Simulation summary

According to rev-vdW-DF2, the band of the N-H stretch of weakly hydrogen-bonded NH2 bonded to Hf and Si (the higher in wavenumber of 2 such; one mode per cell) at the reacting site after the step N-HfCl3* + NH3 → N-HfCl2(NH2)* + HCl (earlier: HfCl4 binds at N-H and loses Cl as HCl) on β-Si3N4(0001) (NH2: 6.0 nm⁻², NH: 6.0 nm⁻²) (lateral cell size 1.5 nm²) (remark: such values missed their lab check in r2SCAN+rVV10; the product may have lower forms) has a ν̃_harm of 3407 1/cm.